First-principles data

uncovered Cu(111) compared with a NH2/NH3 (3:1)-terminated AlN(0001) surface, one group per top Al atom, initial uptake of tetrakis(tert-butoxo)hafnium with no inhibitor, at 10 Pa precursor | transition-state theory on rev-vdW-DF2//r²SCAN+rVV10 (no better than guessing on published processes) (remark: this method missed its lab check on sticking probabilities; first steps on ideal surfaces, not a film's selectivity; this approach missed its lab check on selectivity) | base-10 logarithm of the uptake rate on Cu(111) relative to AlN at 150 °C 10.8